Calculated properties

1. EtSH adsorbed on α-cristobalite SiO2(101) with 4.9 Cl per nm², coverage 0.61 per nm², intact: RPBE-D3//r²SCAN+rVV10 (remark: not checked against measurements) adsorbate binding energy E_b (more negative = stronger binding) -0.28 eV
2. interstitial H in amorphous In-Mg oxide (In:Mg = 5:1): DD-PBE0 (remark: a learned potential made the glass; not checked against measurements; some of its traps are shallow in r2SCAN, and may ionise in a larger cell) sample-to-sample standard deviation of the +1/-1 charge-state transition level, between the ground-state sites of each charge 0.13 eV
3. first-order saddle point on the gas-phase protolysis pathway from HfFI3 + HI to HfI4 + HF, singlet path: ωB97X-D3(BJ) H-F distance (forming bond) 1.26 Å, Mayer bond order of the incipient H···F bond 0.31
4. HfZrO4 [Pc], Ta on Hf's site, net spin 0 μB at charge +1 and 1 μB at charge 0: HISS (remark: such values missed their lab check) vertical emission energy for radiative capture of an electron by the defect in charge state +1 0.34 eV, E_opt (vertical), electron photoionization to the conduction band from charge 0 2.36 eV
5. second transition state in the aqueous cleavage of the Ge-Ge bond of Ge(OH)F2-GeH3 (a cluster model of germanium) by F⁻, 3 further explicit waters, etchant at 1 mol/L, associative path; at this point: Ge-Ge breaks: ωB97M-V/SMD//B3LYP-D4 Ge-Ge Wiberg bond order (bond to the leaving group) 0.09, IAO charge on the central Ge atom 1.84 e, net atomic charge of the leaving Ge from IAO population analysis -0.35 e
6. aqueous [Co(C3H2O4)(OH)(H2O)3], octahedral, singlet, ligand bound by 2 carboxyl O; ligand, in any protonation state: malonate: B3LYP-D4/C-PCM with no outer waters highest normal-mode frequency (harmonic) 3797 1/cm
7. Fe monomer at an A step (square microfacet) on Zn(0001): r²SCAN+rVV10 (remark: this method missed its lab check on barriers; the adatom is metastable, as it's lower once it enters or rearranges the surface; it may sink or react before it hops; probably depends on the cell's size) energy barrier for an adatom at the upper step edge to hop down to the lower terrace 0.159 eV, downhill exchange barrier at the step, from the upper edge 0.008 eV
8. second transition state in the aqueous cleavage of the Si-O bond of Si(OH)3-OSi(CH3)3 (a cluster model of a silylated oxide or low-k film) by acid hydrolysis with H3O⁺, 3 further explicit waters, etchant at 1 mol/L, associative path; at this point: Si-O breaks and H transfer: B3LYP-D4/C-PCM length of the Si–O bond to the leaving group 2.114 Å, magnitude of the unstable-mode frequency 469 1/cm
9. CH2CH2OH on Ru(0001) in the presence of preadsorbed acac (2.5 ligands/nm²), 1.59 nm² cell, acac: acetylacetonate: RPBE//rev-vdW-DF2 (remark: the same calculation in rev-vdW-DF2 missed its lab check on clean surfaces; the clean surface's cell may differ in width) coverage-induced change in adsorption energy from the clean surface (positive if weaker) 0.29 eV
10. β2 phase of the otherwise clean InAs(001)-(2×4) surface, reaction AsH3(g) + CH3* → AsH2* + CH4(g) (exchange with a surface group; the molecule's H atom bonds to the surface group's C atom, and the rest of the molecule stays on the surface) at a surface In atom at the trench's edge, a neighbouring As bears H, 2.96 nm² cell: transition-state theory on RPBE//r²SCAN+rVV10 (remark: not checked against measurements) log10 of the gas-surface reaction rate in s⁻¹ per free site at a reactant gas pressure of 1 Torr and 400 °C -7.0, log10 of the gas-surface reaction rate in s⁻¹ per free site at a reactant gas pressure of 1 Torr and 550 °C -5.3, log10 of the gas-surface reaction rate in s⁻¹ per free site at a reactant gas pressure of 1 Torr and 700 °C -4.1
11. tetragonal ordered Ga0.5Al0.5Sb [#115], substitutional Cr impurity at the Ga site (Cr_Ga), an ordered alloy, with the pure elements as reservoirs: rev-vdW-DF2 with HSE06 band edges (remark: not checked against measurements) defect formation energy with E_F halfway between the VBM and CBM 1.98 eV, stable charge state q at midgap E_F 0.00 e
12. amorphous In-Ga-Zn oxide (In:Ga:Zn = 1:4:1), H atom (of a hydroxyl; nearest O at 0.983 and 1.88 Å; its O has Ga at 1.91 Å (which has 4 O), Ga at 1.93 Å (5 O)) at interstitial H (charge +1; as a hydroxyl; nearest metals Ga at 2.4 Å, Ga at 2.4 Å, Ga at 2.8 Å, Zn at 2.9 Å and Ga at 3.0 Å): r²SCAN (remark: such values missed their lab check, which had only other elements; a learned potential made the glass) ²H quadrupolar coupling constant (C_Q) 0.239 MHz, electric-field-gradient (EFG) asymmetry η 0.09
13. a free-standing (100) film of 6 cation layers cut from cubic (fluorite, Fm-3m) CeO2, with 1 HF taken up on each face per 29 Å² cell: LDA on r²SCAN+rVV10 geometries (remark: not checked against measurements; sensitive to the arrangement of H) magnitude of the vacuum potential step across the slab 0.00 eV
14. monoclinic Ga2O3, defect pair of a substitutional Al impurity at the Ga site and a substitutional Fe impurity at the Ga site (Al_Ga–Fe_Ga), charge 0, spin 5/2, on the Ga site with 6 O at a mean 2.00 Å and the Ga site with 6 O at a mean 2.00 Å, about C1 symmetry, nucleus: Al with 6 O at 1.89 to 2.00 Å, part of the defect, 3.03 Å from the atom with the most spin: HSE (remark: the isotropic part lacks core polarization) ²⁷Al isotropic hyperfine coupling constant 1.10 MHz, ²⁷Al dipolar hyperfine coupling b (A_∥ = a_iso + 2b) 0.73 MHz
15. adsorbed Zn(C2H5)2 on Mo(110) with preadsorbed I at 5.3 atoms/nm², 1.12 nm² cell: r²SCAN+rVV10//rev-vdW-DF2 (remark: the same calculation in rev-vdW-DF2 missed its lab check on clean surfaces) adsorption energy ΔE_ads (exothermic negative) -1.19 eV
16. amorphous In-Zn oxide (In:Zn = 2:1), O atom (bonded to 3 In and 1 Zn; 2.76 Å from the defect) at interstitial H (charge -1; as H on metal; nearest metals Zn at 1.8 Å, In at 1.9 Å, Zn at 2.3 Å, Zn at 2.9 Å and In at 3.5 Å): LAK on r²SCAN geometries (remark: such values missed their lab check; a learned potential made the glass; usually not the lowest form at this charge) ¹⁷O NMR quadrupolar coupling parameter C_Q -2.21 MHz
17. baddeleyite-type HfO2, defect pair of a substitutional Y impurity at the Hf site and a Li interstitial (Y_Hf–Li_i), charge 0, atom: O with 1 Li at 1.97 Å, 3 Hf at 2.17 to 2.27 Å and 1 Y at 2.38 Å, 2.0 Å from the defect: HSE06 ΔSCF on r²SCAN geometries (remark: such values missed their lab check) O 1s core-level shift relative to the same site in the perfect crystal -0.10 eV, O 1s core-level shift with respect to the site-averaged pristine bulk value 0.16 eV
18. gaseous TaH3I2: ωB97X-D3(BJ) magnitude of the dipole moment 1.71 D
19. sapphire (Al2O3), defect pair of a substitutional Ga impurity at the Al site and a substitutional Ge impurity at the Al site (Ga_Al–Ge_Al), charge 0, spin 1/2, about C3 symmetry, nucleus: Ga with 6 O at 1.90 to 2.05 Å, part of the defect, 2.79 Å from the atom with the most spin: DD-PBE0 on HSE06 geometries (remark: this charge is never the stable one) ⁶⁹Ga quadrupole coupling constant 12.0 MHz, atomic spin population (Voronoi partitioning) -0.002 electrons
20. cyclo[C(CH3)(SiI2)CHCHCHCH]* → cyclo[C(CH3)(SiI)CHCHCHCH]* + I* on the Sc/Si-terminated ScSi(010) surface (axes c < a < b): harmonic transition-state theory on rev-vdW-DF2 (remark: this method missed its lab check on barriers; further bonds break past the saddle) lg(k_rev/s⁻¹) at 300 °C, site-normalised, unit coverages 5.3
21. isolated Sn adatom on Rh(100): r²SCAN+rVV10 (remark: the program warned about an electronic state) d_TS(ad–Rh), shortest, lowest-barrier hop 2.56 Å, height above the topmost atom of the clean surface at the saddle point of the lowest-barrier hop 2.16 Å, Bader charge at the transition state for the most favourable hop 0.55 e, absolute Hirshfeld spin moment of the adatom at the saddle point of the easiest hop 0.00 μB
22. otherwise hydrogen-terminated Ge(001) 2x1 surface, reaction Si2H5* + H* → SiH2* + SiH4(g) (elimination from an adsorbed fragment; the group's SiH3 leaves with the other site's H, and its Si atom bonds to that site) at neighbouring atoms of two dimers in one row (Ge-Si2H5 and Ge-H), 2.56 nm² cell: transition-state theory on HSE06-D3(BJ)//r²SCAN+rVV10 with a CCSD(T) cluster correction (remark: not checked against measurements; a lower path may exist) log10[k(300 °C)/s⁻¹] -8.9, log10[k(400 °C)/s⁻¹] -5.5, log10[k(500 °C)/s⁻¹] -3.0
23. fluorinated (-111)-oriented slab of monoclinic ZrO2 with 18.0 × 10¹⁴ fluorine atoms per cm², ligand transfer F* + AlCl3 → Cl* + AlFCl2, which hands Cl to a top Zr atom (originally bonded to 5 F and 3 O), 1.33 nm² cell: ωB97M-V//r²SCAN+rVV10 (remark: not checked against measurements; the starting site has a lower form; the surface is metastable, as it has a lower form) energy of the most strongly bound state found relative to the separated reactants -1.78 eV, reaction energy from the most stable bound state found to the separated products 1.95 eV
24. wurtzite ZnO [P63mc], N on O's site next to interstitial Li, charge 0, Cs symmetry, local vibrational mode: the 6th highest of 6, mostly of atoms other than the defect's N and Li, in a phonon gap: r²SCAN (remark: its lab check passed, but had no case like this) harmonic isotopic shift on replacing ¹⁶O with ¹⁸O at a site 1.91 Å from the defect's Li -13.9 1/cm